Simulation summary

Crystal & Method & Remark & ΔH_rxn at 298 K [kJ/mol] & ΔS at 298 K and 1 bar [J/(mol K)] \\
\hline
gas-phase reaction CH3CH(CH3)CH3 → CH3C(CH3)CH3 + H & PBE0-D3(BJ) & not checked against measurements & 381.4 & 135 \\